With r²SCAN+rVV10, we obtain for the reaction AsHC(CH3)3* → AsH* + H* + CH2C(CH3)2(g) (β-hydride elimination; the group's β H atom goes to a surface Ge atom that is three or more bonds from its site) at the two atoms of one dimer (Ge-AsHC(CH3)3 and Ge-H) on Ge monolayer on Si(001)-(2×1), bare except at the reaction site (periodic surface cell, 2.36 nm²) (remark: not checked against measurements) an energy change of reaction, final state = separated products of 0.91 eV.